With DFT-r2SCAN, we obtain for HfRuRhIn (space group F-43m) a shortest Hf–Rh bond length of 2.78 Å and a shortest Ru–In bond length of 2.78 Å.
Calculations on intermetallic Ca$_{3}$MgZn (space group Pm$\bar{3}$m) with DFT-r2SCAN yield a PDOS(E$_{F}$) of calcium 3d orbitals per eV per atom of Ca of 0.82 and a PDOS(E$_{F}$) of zinc 3d orbitals per eV per atom of Zn of 0.004.